First-principles data

crystal  symmetry  case  theory  remark  result  expt.
tetragonal In2GaAs3  I-4m2  (100) surface, 6.2 Å thick layer  LDA  -  E_vac − E_CBM 4.90 eV  -
Pb4SSeTe2  R3m  Cl substituting for S, 1 in 4  PET-OMat-S (machine-learned potential)  -  substitution energy -0.81 eV  -
TaMoCo6  P4/mmm  W substituting for Ta, 1 in 4  r2SCAN  -  DOS within ~0.4 eV of E_F 0.785 states/eV per atom  -
trigonal PtSeTe  P3m1  (11-20) surface, 7.8 Å thick layer  rev-vdW-DF2  -  DOS within ~0.2 eV of E_F 0.697 states/eV per atom  -
tetragonal CuAlCr4S8  I-4m2  Mn at the Cr position (MnCr), 1 out of 8  PBE  -  a 7.025 angstrom; lattice constant c 9.924 angstrom; average of the 6 shortest interatomic distances from the doping site 2.368 angstrom; volumetric strain based on volume per atom -1.006 %  -
hexagonal TiGe  P63/mmc  (0001) surface, 7.6 Å thick layer  PET-OMat-S (machine-learned potential)  -  surface energy γ 1.14 J/m^2  -
monoclinic MgZn5S3Te3  Pm  neutral Zn-on-Te antisite (ZnTe) (site 1 of 3), 24-atom host supercell  r2SCAN  -  average outward movement of the atoms coordinating the defect site -0.081 angstrom; displacement d_max of the most displaced host atom 0.459 angstrom  -
AuBe5-type ZrCu5  -  Hf at the Zr position (HfZr), 1 out of 4  PBEsol  -  a 6.789 angstrom; average of the 16 shortest interatomic distances from the doping site 2.836 angstrom; volumetric strain based on volume per atom -0.290 %  -
TaV4  -  (110) thin film, approximately 8 Å thick, {321} in cubic notation  PBE  doubtful  avg. NN distance r_NN 2.441 angstrom  -
β-Ga2O3  -  (100) surface, 11.9 Å thick layer  HSE06@PBE  -  theoretical minimum direct band gap 3.950 eV  bulk Ga2O3 (β, C2/m): smallest direct gap 4.9 eV (ARPES)
InGaSeS  -  2D form  PET-OMAD-S (machine-learned potential)  -  ΔH_f -0.52 eV atom⁻¹  -
monoclinic CaAgZn  C2/m  (001) surface, 5.3 Å thick layer  PBEsol  -  DOS within ~0.2 eV of E_F 0.533 states/eV per atom  -